V₂CuAgO₄ (#187); PET-OMat-S (machine-learned potential) (remark: doubtful: it relaxed to a cell whose proportions differ from the given one's by over 8%); average volume per atom 12.4 Å3/atom
Li₂KCsSe₂ (#99); mBEEF; average volume per atom 27.6 Å3/atom
Lu₂MgO₄ (#227); TASK; harmonic average of the effective mass of holes over crystal directions 1.341 m₀
SnZnBeSiAs₄ (#82); r²SCAN; electron effective mass m* 0.29 m₀
CuBrCl (#11), keeping the AgBrCl lattice; rVV10 (remark: without LO-TO splitting); ω_max(Γ) 238 1/cm
Re₂VNb (#225); MACE-MPA-0 (machine-learned potential); bulk modulus K 321 GPa
ordered Ga₀.₂₅In₀.₇₅As (#31); r²SCAN (remark: without LO-TO splitting); ω_max(Γ) 245 1/cm
Ag₄TiSc₅In₂ (#139); GGA-PBEsol; DOS near EF (about ±0.4 eV) 0.943 states/eV per atom; spin polarisation of the electronic states near the Fermi level 12.68 %; GH 30.77 GPa; modulus of elasticity (Hill average) 82.71 GPa; highest phonon frequency at q = 0 for the cell used in the calculation 232.3 1/cm; largest atomic spin magnetic moment 1.109 μB